- bare (110) face of tungsten, reaction MoCp2H2 → MoH(C5H5)2* + H* (MoCp2H2 = bis(cyclopentadienyl)dihydridomolybdenum) at a full inhibitor layer of aniline (bound by aniline → C6H6N* + ½ H2; 2.0 per nm²), lateral cell area 1.48 nm², under 10 Pa of gas: transition-state theory on r2SCAN+rVV10 (remark: not checked against measurements; a spectator ligand has slipped on or left its metal; from a constrained structure, not a true saddle; with estimated vibrations) log10 of the prefactor of the reaction from the adsorbed state in s⁻¹ (250 °C) 13.1, log10 of the rate constant of the reaction from the adsorbed state in s⁻¹ (250 °C) 0.9
- amorphous SiO2 with 4.1 OH/nm², reaction O-H* + Hf(OtBu)4 → O-Hf(OtBu)3* + tBuOH (Hf(OtBu)4 = tetrakis(tert-butoxo)hafnium) at a full inhibitor layer of butylphosphonic acid (bound by BuPO3H2 + OH* → PC4H10O3* + H2O; 3.4 per nm²), less one molecule per cell,, lateral cell area 1.45 nm², under 10 Pa of gas: transition-state theory on r2SCAN+rVV10 (remark: not checked against measurements; from a constrained structure, not a true saddle; one patch of a glass that a learned potential made; the slab has a lower form; with estimated vibrations) log10 of the prefactor of the reaction from the adsorbed state in s⁻¹ (250 °C) 13.1, log10 of the rate constant of the reaction from the adsorbed state in s⁻¹ (250 °C) -5.1
- amorphous HfO2 with 6.7 OH per nm², reaction Hf(NEtMe)4 → HfC12H32N4(H)* (in which the surface's O-H bond parts, with what it took from the surface in brackets; Hf(NEtMe)4 = tetrakis(ethylmethylamido)hafnium) at a full inhibitor layer of acetylacetone (enol) (bound by Hacac + OH* → C5H7O2* + H2O; 3.3 per nm²), less one molecule per cell,, 1.19 nm² cell, gas at 10 Pa: transition-state theory on r2SCAN+rVV10 (remark: not checked against measurements; crowded by its periodic images; one patch of a glass that a learned potential made; with estimated vibrations) log10 of the prefactor of the reaction from the adsorbed state in s⁻¹ (250 °C) 9.4, log10 of the rate constant of the reaction from the adsorbed state in s⁻¹ (250 °C) 0.0
- bare Ru(0001), reaction [C2H3O2]* + Ru(tmm)(CO)3 → [C2H3O2]Ru(tmm)(CO)2* + CO (Ru(tmm)(CO)3 = tricarbonyl(trimethylenemethane)ruthenium) at a full inhibitor layer of acetic acid (bound by AcOH → C2H3O2* + ½ H2; 7.6 per nm²), less one molecule per cell,, 1.57 nm² cell, gas at 10 Pa: transition-state theory on r2SCAN+rVV10 (remark: not checked against measurements; an unconfirmed saddle; with estimated vibrations) log10 of the prefactor of the reaction from the adsorbed state in s⁻¹ (250 °C) 12.5, log10 of the rate constant of the reaction from the adsorbed state in s⁻¹ (250 °C) -10.3
- bare (111) face of copper, reaction SiMe2(C2H4CF3)(NMe2) → SiMe2(C2H4CF3)* + NMe2* (SiMe2(C2H4CF3)(NMe2) = (dimethylamino)dimethyl(3,3,3-trifluoropropyl)silane), lateral cell area 0.88 nm², under 10 Pa of gas: transition-state theory on r2SCAN+rVV10 (remark: this method missed its lab check on sticking probabilities; crowded by its periodic images; with estimated vibrations) log10 of the prefactor of the reaction from the adsorbed state in s⁻¹ (250 °C) 13.4, log10 of the rate constant of the reaction from the adsorbed state in s⁻¹ (250 °C) -3.3
- amorphous Al2O3 with 7.2 OH/nm², reaction O-[C4H12NSi]* + AlMe2(OiPr) → O-AlMe(OiPr)* + [C4H12NSi]Me (AlMe2(OiPr) = isopropoxodimethylaluminium) at a full inhibitor layer of bis(dimethylamino)dimethylsilane (bound by SiMe2(NMe2)2 + H* → SiC4H12N* + C2H7N; 1.8 per nm²), lateral cell area 1.11 nm², under 10 Pa of gas: transition-state theory on r2SCAN+rVV10 (remark: not checked against measurements; one patch of a glass that a learned potential made; the slab has a lower form; with estimated vibrations) log10 of the prefactor of the reaction from the adsorbed state in s⁻¹ (250 °C) 13.1, log10 of the rate constant of the reaction from the adsorbed state in s⁻¹ (250 °C) -13.1
- bare (110) face of molybdenum, reaction [C4H9S]* + MoCp2H2 → H* + [C4H9S]MoH(C5H5)2 (MoCp2H2 = bis(cyclopentadienyl)dihydridomolybdenum) at a full inhibitor layer of butanethiol (bound by BuSH → C4H9S* + ½ H2; 5.9 per nm²), lateral cell area 1.54 nm², under 10 Pa of gas: transition-state theory on r2SCAN+rVV10 (remark: not checked against measurements; a higher saddle may lie on the way; from a constrained structure, not a true saddle; other bonds change too; the top may be a constrained point on the way into the layer; with estimated vibrations) log10 of the prefactor of the reaction from the adsorbed state in s⁻¹ (250 °C) 11.9, log10 of the rate constant of the reaction from the adsorbed state in s⁻¹ (250 °C) -36.4
- bare TiN(100) surface, reaction [C5H7O2]* + Mo(MeCp)(CO)2(NO) → [C5H7O2]Mo(MeCp)(CO)(NO)* + CO (Mo(MeCp)(CO)2(NO) = dicarbonyl(methylcyclopentadienyl)(nitrosyl)molybdenum) at a full inhibitor layer of acetylacetone (enol) (bound by Hacac → C5H7O2* + ½ H2; 3.4 per nm²), less one molecule per cell,, lateral cell area 1.78 nm², under 10 Pa of gas: transition-state theory on r2SCAN+rVV10 (remark: not checked against measurements; an unconfirmed saddle; with estimated vibrations) log10 of the prefactor of the reaction from the adsorbed state in s⁻¹ (250 °C) 10.7, log10 of the rate constant of the reaction from the adsorbed state in s⁻¹ (250 °C) -8.0
- amorphous Si3N4 surface with 4.3 NH2 nm⁻² and 4.3 NH nm⁻², reaction [C4H7O2]* + HfCl4 → Cl* + [C4H7O2]HfCl3 at a full inhibitor layer of butanoic acid (bound by nPrCOOH + NH2* → C4H7O2* + NH3; 4.3 per nm²), lateral cell area 1.16 nm², under 10 Pa of gas: transition-state theory on r2SCAN+rVV10 (remark: not checked against measurements; a higher saddle may lie on the way; an unconfirmed saddle; its edge-sharing tetrahedra may be unusually reactive; one patch of a glass that a learned potential made; the slab has a lower form; with estimated vibrations) log10 of the prefactor of the reaction from the adsorbed state in s⁻¹ (250 °C) 13.1, log10 of the rate constant of the reaction from the adsorbed state in s⁻¹ (250 °C) -15.6